Calculated properties

At the r²SCAN level, PdCeGeH (space group P4/nmm) shows a number of electrons in occupied 4s states per Ge atom of 1.4, an EF-referenced center of mass of the occupied Ge 4s partial DOS of -8.76 eV, a number of electrons in occupied 4p states per Ge atom of 2.8, an EF-referenced center of mass of the occupied Ge 4p partial DOS of -2.76 eV, a number of electrons in occupied 1s states per H atom of 1.1 and an EF-referenced center of mass of the occupied H 1s partial DOS of -4.35 eV.
At the r2SCAN+U level, CuAcRbO3 (space group C2/m) shows a number of electrons in occupied 4p states per Rb atom of 5.9, a rubidium 4p band centre (filled states only, valence band top at zero) of -10.45 eV, a number of electrons in occupied 3d states per Cu atom of 9.3, a copper 3d band centre (filled states only, valence band top at zero) of -3.81 eV, a number of electrons in occupied 6d states per Ac atom of 1.2 and an actinium 6d band centre (filled states only, valence band top at zero) of -2.58 eV.
At the r²SCAN level, plutonium disilicide (space group P6/mmm) shows a number of electrons in occupied 6d states per Pu atom of 2.6, an EF-referenced center of mass of the occupied Pu 6d partial DOS of -3.54 eV, a number of electrons in occupied 5f states per Pu atom of 5.5, an EF-referenced center of mass of the occupied Pu 5f partial DOS of -0.93 eV, a number of electrons in occupied 3p states per Si atom of 2.6 and an EF-referenced center of mass of the occupied Si 3p partial DOS of -4.03 eV.
According to r2SCAN+rVV10, C30H22Cl2N2O4Pt (space group P-1) has a number of electrons in occupied 2p states per N atom of 3.9, a nitrogen 2p band centre (filled states only, valence band top at zero) of -7.12 eV, a number of electrons in occupied 1s states per H atom of 0.6, a hydrogen 1s band centre (filled states only, valence band top at zero) of -6.36 eV, a number of electrons in occupied 5d states per Pt atom of 8.6 and a platinum 5d band centre (filled states only, valence band top at zero) of -1.51 eV.
At the r2SCAN+U level, MnBaAsO6 (space group P312) shows a number of electrons in occupied 4p states per As atom of 1.1, an EF-referenced center of mass of the occupied As 4p partial DOS of -5.12 eV, a number of electrons in occupied 2p states per O atom of 4.9 and an EF-referenced center of mass of the occupied O 2p partial DOS of -2.44 eV.
According to r²SCAN, InPt2Ba (space group P6_3/mmc) has a number of electrons in occupied 5p states per In atom of 2.3 and an EF-referenced center of mass of the occupied In 5p partial DOS of -3.12 eV.
At the r2SCAN+rVV10 level, Al2CuAgTe4 (space group I-42m) shows a number of electrons in occupied 4d states per Ag atom of 9.9, a silver 4d band centre (filled states only, valence band top at zero) of -4.15 eV, a number of electrons in occupied 3d states per Cu atom of 9.8, a copper 3d band centre (filled states only, valence band top at zero) of -2.09 eV, a number of electrons in occupied 3p states per Al atom of 1.8 and a number of electrons in occupied 5s states per Te atom of 1.7.
At the r2SCAN+rVV10 level, C4H8Cl2N8Zn (space group P-1) shows a number of electrons in occupied 3d states per Zn atom of 10, a zinc 3d band centre (filled states only, valence band top at zero) of -4.70 eV, a number of electrons in occupied 2p states per C atom of 2.0, a carbon 2p band centre (filled states only, valence band top at zero) of -5.44 eV, a number of electrons in occupied 2p states per N atom of 4.0 and a nitrogen 2p band centre (filled states only, valence band top at zero) of -4.40 eV.
According to r²SCAN, Ir3ErB2 (space group P6/mmm) has a number of electrons in occupied 5d states per Er atom of 2.1, an EF-referenced center of mass of the occupied Er 5d partial DOS of -3.35 eV, a number of electrons in occupied 5d states per Ir atom of 7.8, an EF-referenced center of mass of the occupied Ir 5d partial DOS of -3.77 eV, a number of electrons in occupied 2p states per B atom of 2.5 and an EF-referenced center of mass of the occupied B 2p partial DOS of -5.15 eV.
At the r²SCAN level, Rh4FeMn3 (space group Pmmm) shows a number of electrons in occupied 3d states per Mn atom of 5.5, an EF-referenced center of mass of the occupied Mn 3d partial DOS of -2.74 eV, a number of electrons in occupied 3d states per Fe atom of 6.4, an EF-referenced center of mass of the occupied Fe 3d partial DOS of -3.93 eV, a number of electrons in occupied 4d states per Rh atom of 8.5 and an EF-referenced center of mass of the occupied Rh 4d partial DOS of -2.69 eV.
According to r²SCAN, RuY2La (space group Cmcm) has a number of electrons in occupied 4d states per Ru atom of 7.5 and an EF-referenced center of mass of the occupied Ru 4d partial DOS of -2.14 eV.
According to r2SCAN+rVV10, AgBaTeF (space group P4/nmm) has a number of electrons in occupied 4d states per Ag atom of 9.9, a silver 4d band centre (filled states only, valence band top at zero) of -4.01 eV, a number of electrons in occupied 5p states per Ba atom of 6.0, a barium 5p band centre (filled states only, valence band top at zero) of -12.97 eV, a number of electrons in occupied 5s states per Te atom of 1.8 and a tellurium 5s band centre (filled states only, valence band top at zero) of -10.85 eV.
According to r²SCAN, Hf3Ti2In4 (space group C2/m) has a number of electrons in occupied 5d states per Hf atom of 3.1, an EF-referenced center of mass of the occupied Hf 5d partial DOS of -1.70 eV, a number of electrons in occupied 3d states per Ti atom of 2.8, an EF-referenced center of mass of the occupied Ti 3d partial DOS of -1.39 eV, a number of electrons in occupied 5s states per In atom of 1.1 and an EF-referenced center of mass of the occupied In 5s partial DOS of -6.21 eV.
According to r²SCAN, V2Ca2BaO8 (space group R-3) has a number of electrons in occupied 5p states per Ba atom of 5.9, a barium 5p band centre (filled states only, valence band top at zero) of -9.67 eV, a number of electrons in occupied 3d states per V atom of 3.0, a vanadium 3d band centre (filled states only, valence band top at zero) of -2.74 eV, a number of electrons in occupied 2p states per O atom of 5.0 and an oxygen 2p band centre (filled states only, valence band top at zero) of -1.68 eV.
At the r²SCAN level, Y4La7Ca (space group P-1) shows a number of electrons in occupied 5d states per La atom of 2.4, an EF-referenced center of mass of the occupied La 5d partial DOS of -0.94 eV, a number of electrons in occupied 4f states per La atom of 0.1, an EF-referenced center of mass of the occupied La 4f partial DOS of -0.62 eV, a number of electrons in occupied 4d states per Y atom of 1.8 and an EF-referenced center of mass of the occupied Y 4d partial DOS of -0.85 eV.
According to r²SCAN, SnIn4Pd3Ba2 (space group P-4m2) has a number of electrons in occupied 5p states per In atom of 2.2, an EF-referenced center of mass of the occupied In 5p partial DOS of -2.51 eV, a number of electrons in occupied 5s states per Sn atom of 1.3, an EF-referenced center of mass of the occupied Sn 5s partial DOS of -7.55 eV, a number of electrons in occupied 5p states per Sn atom of 2.9 and an EF-referenced center of mass of the occupied Sn 5p partial DOS of -3.01 eV.
According to r2SCAN+U, CuPbCa2F8 (space group P-1) has a number of electrons in occupied 6s states per Pb atom of 1.9, a lead 6s band centre (filled states only, valence band top at zero) of -4.33 eV, a number of electrons in occupied 6p states per Pb atom of 0.7, a lead 6p band centre (filled states only, valence band top at zero) of -3.77 eV, a number of electrons in occupied 3d states per Cu atom of 9.1 and a copper 3d band centre (filled states only, valence band top at zero) of -3.47 eV.
At the r2SCAN+rVV10 level, chalcopyrite AGSe shows a number of electrons in occupied 4d states per Ag atom of 9.8, a silver 4d band centre (filled states only, valence band top at zero) of -3.29 eV, a number of electrons in occupied 4s states per Ga atom of 1.0, a gallium 4s band centre (filled states only, valence band top at zero) of -7.64 eV, a number of electrons in occupied 4p states per Ga atom of 1.7 and a number of electrons in occupied 4p states per Se atom of 4.6.
According to r²SCAN, In2Pd9Zr (space group P4/mmm) has a number of electrons in occupied 5p states per In atom of 1.9 and an EF-referenced center of mass of the occupied In 5p partial DOS of -3.61 eV.
At the r²SCAN level, IrMnV2 (space group F-43m) shows a number of electrons in occupied 3d states per V atom of 3.9, an EF-referenced center of mass of the occupied V 3d partial DOS of -2.08 eV, a number of electrons in occupied 3d states per Mn atom of 5.6, an EF-referenced center of mass of the occupied Mn 3d partial DOS of -2.86 eV, a number of electrons in occupied 5d states per Ir atom of 8.0 and an EF-referenced center of mass of the occupied Ir 5d partial DOS of -3.76 eV.
At the r²SCAN level, Ga2Au5Ba2 (space group P4/mmm) shows a number of electrons in occupied 4p states per Ga atom of 2.6 and an EF-referenced center of mass of the occupied Ga 4p partial DOS of -3.11 eV.
According to r2SCAN+rVV10, ReRbCsS4 (space group P2_1/m) has a number of electrons in occupied 5p states per Cs atom of 6.0, an EF-referenced center of mass of the occupied Cs 5p partial DOS of -8.95 eV, a number of electrons in occupied 4p states per Rb atom of 6.0, an EF-referenced center of mass of the occupied Rb 4p partial DOS of -11.37 eV, a number of electrons in occupied 5d states per Re atom of 5.1 and an EF-referenced center of mass of the occupied Re 5d partial DOS of -4.85 eV.
At the r2SCAN+U level, MoVAlO6 (space group P4_2nm) shows a number of electrons in occupied 3p states per Al atom of 0.6, an aluminum 3p band centre (filled states only, valence band top at zero) of -5.02 eV, a number of electrons in occupied 3d states per V atom of 2.9, a vanadium 3d band centre (filled states only, valence band top at zero) of -3.13 eV, a number of electrons in occupied 4d states per Mo atom of 3.4 and a molybdenum 4d band centre (filled states only, valence band top at zero) of -4.29 eV.
According to r²SCAN, Rh4VGe2 (space group R-3m) has a number of electrons in occupied 4p states per Ge atom of 2.8 and an EF-referenced center of mass of the occupied Ge 4p partial DOS of -4.62 eV.